{"formula": "ordered Ga0.75Al0.25P0.5As0.5", "sg": "Fmm2", "case": "under biaxial strain of +1.5% in the (100) plane, other dimensions fixed", "xc": "PBEsol+D3", "energy relative to the unstrained cell [meV/atom]": 5.759, "mean in-plane stress, positive in tension [GPa]": 2.789}
{"formula": "rhombohedral perovskite lanthanum chromite", "case": "under biaxial strain of +3% in the (10-10) plane, other dimensions fixed", "xc": "CHGNet 0.3.0 (machine-learned potential)", "energy relative to the unstrained cell [meV/atom]": 18.11, "mean in-plane stress, positive in tension [GPa]": 8.370}
{"formula": "lanthanum gallium tin oxide (La3Ga5SnO14)", "sg": "P321", "case": "-2% isotropic strain within the (0001) plane", "xc": "r²SCAN", "energy relative to the unstrained cell [meV/atom]": 7.952, "mean in-plane stress, positive in tension [GPa]": -4.586}
{"formula": "In-Ga compound InGa2", "sg": "I4/mmm", "case": "+1% isotropic strain within the (001) plane", "xc": "BEEF-vdW", "remark": "doubtful: the k-mesh, or the interpolation on it, may be too coarse", "energy relative to the unstrained cell [meV/atom]": 0.946, "mean in-plane stress, positive in tension [GPa]": 0.467}